otherwise passivated Si(110):H surface, reaction PH2* + H* → PH* + H2(g) (elimination from an adsorbed fragment; the group's H leaves with the other site's H) at two bonded surface atoms (Ge-PH2 and Ge-H), simulation box cross-sectional area: 1.25 nm2; HSE06-D3(BJ)//r²SCAN+rVV10 (remark: its k-points omit Γ, so the gap may be too wide; the path's product lies well above the lowest); calculated gap of the thin slab with its surface states (after the step, with any gaseous product gone) 1.42 eV; highest occupied level of the slab (after the step, with any gaseous product gone, relative to vacuum) -5.29 eV; lowest unoccupied level of the slab (after the step, with any gaseous product gone, relative to vacuum) -3.87 eV